1. NiTe (R3m, #160), (11-20) facet, 15.5 Å thick layer: r²SCAN+rVV10+SOC DOS within ~0.2 eV of E_F 0.494 states/eV per atom